DFT results

formula	symmetry	theory	mean atomic volume [Å³/atom]
InGa2AlP4	P-42m	PET-OMat-S (machine-learned potential)	22.2